{"formula": "monoclinic HfO2", "sg": "P21/c", "case": "Ta on Hf's site, charge -1, spin 1, about C1 symmetry, nucleus: Hf with 7 O at 2.04 to 2.26 Å, 3.39 Å from the atom with the most spin", "xc": "DD-PBE0 on HSE06 geometries", "remark": "hardly checked against measurements for such a metal; the isotropic part lacks core polarization", "isotropic hyperfine coupling constant of ¹⁷⁷Hf [MHz]": 6.24, "axial hyperfine constant b of hafnium-177 with A∥ = a + 2b [MHz]": -0.13}
{"formula": "the aqueous cleavage of the Ge-Si bond of GeH(SiH3)2-SiH3 (a cluster model of SiGe) by F⁻", "case": "3 further explicit waters, etchant at 1 mol/L, direct path with no adduct", "xc": "ωB97M-V/SMD//B3LYP-D4", "remark": "this method missed its lab check", "G_rel of the reactant complex (RC) at 25 °C, with the infinitely separated reactants set to zero [kJ/mol]": 35.4, "Gibbs energy of the first transition state relative to the separated reactants (Ge-F forms, Ge-O forms and Ge-Si breaks, 25 °C) [kJ/mol]": 173.3, "intermediate free energy referenced to the free reactants (bond broken, entering group bonded to the centre, 25 °C) [kJ/mol]": 168.7, "Gibbs free energy change from the isolated reactants to the second transition state (hydrogen transfer) at 25 °C [kJ/mol]": 173.5, "G_rel of the product complex (25 °C, reference: infinitely separated reactants) [kJ/mol]": 57.9}
{"formula": "interstitial N in a stack of monoclinic HfO2(010) between W(110) electrodes with 5.6 more O per nm²", "case": "1.7 Å from the electrode's outer plane at interface 1, 9.4×10¹³ per cm²", "xc": "r²SCAN", "remark": "one site in one model; the defect moves or rebonds away from this site", "electrons donated by the defect to the electrode (Bader)": -1.29, "shortest bond distance from the N atom, to a neighboring W [angstrom]": 1.97, "Bader charge on N [e]": -1.55}
{"formula": "bare RuAl(110)", "case": "Cl atom (bonded to Al and 2 Ru of the surface) of reacted TiCl4 (split into Cl3Ti (on Al and Ru) and Cl (on Al and Ru)), coverage 1.00 per nm²", "xc": "RPBE ΔSCF on r2SCAN+rVV10 geometries", "remark": "its lab check passed, but had no case like this; other products may be lower", "Cl 2p3/2 core-level binding energy relative to EF (calibrated against one experimental peak) [eV]": 198.89}
{"formula": "aniline adsorbed on β-Si3N4(0001) with 6.0 F and 6.0 NH per nm²", "case": "coverage 0.67 per nm², intact", "xc": "r2SCAN+rVV10", "sum of the net atomic Bader charges over the adsorbate [e]": 0.07, "vacuum level shift upon adsorption [eV]": -0.24}
{"formula": "monoclinic ZrO2(010) slab contacted on both sides by TiN(001)", "case": "model's 8 Zr atoms bonded to five O and one N in the monoclinic ZrO2(010) in a stack", "xc": "PBEsol on r2SCAN geometries", "remark": "atoms' shifts narrowly missed their lab check; one small model of the interface; the stack has a lower, rebuilt form; the stack's own moments are left out; the shift's zero is unsure by a few tenths of an eV", "mean initial-state Zr 3d chemical shift referenced to the average binding energy in monoclinic ZrO2(010) between 3 and 5.5 Å from the metal [eV]": -0.38, "minimum initial-state Zr 3d core-level shift relative to the mean line position 3 to 5.5 Å from the metal in monoclinic ZrO2(010) [eV]": -0.74, "highest Zr 3d binding-energy shift in the initial-state approximation, referenced to the average 3–5.5 Å from the metal in monoclinic ZrO2(010) [eV]": 0.20}
{"formula": "ordered Hf0.5Zr0.5O2", "sg": "#7", "case": "La substitutional on Zr (La_{Zr}), polar orthorhombic phase, Hf and Zr in alternate (001) planes, charge -1, atom: Zr with 7 O at 1.98 to 2.30 Å, 3.8 Å from the defect", "xc": "r2SCAN ΔSCF", "remark": "such values missed their lab check, which had only other elements", "Zr 3d BE shift vs. pristine crystal [eV]": -0.28, "initial-state Zr 3d binding-energy shift with respect to the pristine crystal [eV]": -0.28, "final-state contribution to the Zr 3d core-level shift relative to the perfect crystal [eV]": 0.00}
{"formula": "alpha-Al2O3", "case": "vacancy-Cl pair (V_{Al}–Cl_{O}), charge +1, spin 1/2, about C1 symmetry, nucleus: Al with 6 O at 1.82 to 2.01 Å, 1.88 Å from the atom with the most spin", "xc": "r2SCAN on HSE06 geometries", "remark": "the ground state is unsure; the isotropic part lacks core polarization", "²⁷Al Fermi contact coupling A_iso [MHz]": -14.4, "b(²⁷Al) = (A∥ − A_iso)/2 [MHz]": 1.32}
{"formula": "adsorbate-free Mo (110) facet", "case": "C atom (in C6H5S; bonded to 2 C and S, and to Mo of the surface) of reacted PhSH (split into C6H5S (on Mo) and H (on Mo)), coverage 0.89 per nm²", "xc": "RPBE ΔSCF on r2SCAN+rVV10 geometries", "remark": "not checked against measurements; other products may be lower", "core-level C 1s binding-energy shift (relative to C bonded to 2 C and S in gaseous PhSH, after adding the adsorbate-free surface's work function) [eV]": -2.09}
{"formula": "a-SiC:H with 42 at.% H (modeled as Si40C44H60)", "case": "reaction Si-Si + H2 → Si-H + H-Si of one molecule with one Si-Si bond, at one 2.41 Å bond picked as typical, with the attacked Si bonded to 3 C and 1 Si, and the leaving Si to 3 C and 1 Si at angles of 100°, 104° and 118° to the bond", "xc": "r2SCAN+rVV10", "remark": "this method missed its lab check on reaction energies; the glass is a bond-switching model", "Gibbs free energy of reaction at 25 °C with each gas at 1 bar [eV]": 0.78, "Gibbs free energy of reaction at 400 °C with each gas at 1 bar [eV]": 1.31, "Gibbs free energy of reaction at 900 °C with each gas at 1 bar [eV]": 2.02}
{"formula": "vacancy-compensated Be-doped Hf0.5Zr0.5O2 in the antipolar Pbca structure, 6.25% Be on cation sites, 3.12% V_O on O sites", "case": "stress-free, one quasi-random Hf15Zr15Be2O62 cell", "xc": "DFT-LDA", "remark": "not checked against measurements", "E − E_Pca2_1 [meV per formula unit]": 5.7}
{"formula": "Ru substituting for Co at the coincidence interface of Si-terminated CoSi2(111) with β-Si3N4(0001)", "case": "one solute atom per 0.49 nm², matched at 4:1 surface cells, rotated by 0°, Si3N4 strained by -1.2% and -1.2%", "xc": "GGA-PBEsol", "remark": "not checked against measurements; an idealized interface, with no sites tried inside the Si3N4", "E_seg,min (from a substitutional site in bulk CoSi2, negative if bound) [eV]": -0.94}
{"formula": "Si(OH)3-CH(SiH3)2(aq)", "case": "before any attack on the bond shown by the dash", "xc": "B3LYP-D4/C-PCM", "interatomic distance r(Si-C) for the bond to the departing group [angstrom]": 1.846}
{"formula": "RbIn4", "sg": "I4/mmm", "case": "r2SCAN structure", "xc": "r²SCAN", "Sharvin conductance per unit area through the (001) plane [×10¹⁵ S/m²]": 0.190, "Sharvin conductance per unit area through the (100) plane [×10¹⁵ S/m²]": 0.404, "Sharvin conductance per unit area through the (110) plane [×10¹⁵ S/m²]": 0.379, "Sharvin conductance per unit area through the (101) plane [×10¹⁵ S/m²]": 0.386, "Sharvin conductance per unit area through the (111) plane [×10¹⁵ S/m²]": 0.369}
{"formula": "near-interface O vacancy in SiO2/Si(001)", "case": "0.0 Å into the Si from interface 1, total charge 0, reaction: Si-Si + HF → Si-F + H-Si", "xc": "HSE", "remark": "one path at one site in one model; an end point may not be fully relaxed; more than one step, with one saddle converged; not checked against measurements", "transition-state energy relative to the isolated neutral site and gas-phase HF [eV]": 1.66}
{"formula": "a single Au adatom on bare TaC(100)", "case": "unreacted with the surface", "xc": "r2SCAN+rVV10", "remark": "this method missed its lab check", "energy required to remove the adatom from the surface to vacuum as a free atom [eV]": 2.91}